Ru2RhAg [Pmmm] by optB88-vdW => E_f 0.38 eV/atom
Ge4HfLu [#6] by DFT (LDA) => electronic density of states near the Fermi level (within about 0.2 eV) 0.284 states/eV per atom
Pt3Zn [#139] by rSCAN => electronic density of states near the Fermi level (within about 0.2 eV) 1.092 states/eV per atom, Fermi-surface average of v_F 2.693 10⁵ m/s
NaLiCl2 [Amm2] by DFT (r2SCAN) => average electronic part of the relative permittivity 2.262, orientationally averaged refractive index in the long-wavelength limit 1.504